## 4H-silicon carbide in P6₃mc, complex of a vanadium atom occupying a Si lattice site and a S atom occupying a C lattice site, 4H polytype, charge 0, spin 3/2, on the quasi-cubic site of C and the quasi-cubic site of Si, about Cs symmetry, nucleus: C with 3 Si at 1.81 to 1.83 Å and 1 V at 2.02 Å, 2.02 Å from the atom with the most spin
r2SCAN on HSE06 geometries results
Voronoi spin population of the atom: 0.028 electrons

## ferroelectric orthorhombic hafnium oxide, Sc-C pair (ScHf–CO), charge 0, spin 1/2, on the O site with 3 Hf at a mean 2.10 Å, about C1 symmetry, nucleus: Hf with 7 O at 2.03 to 2.25 Å, 4.64 Å from the atom with the most spin
PBEsol on HSE06 geometries results
remark: this charge is never the stable one; the electron may be partly the host's own
Voronoi spin population of the atom: 0.004 electrons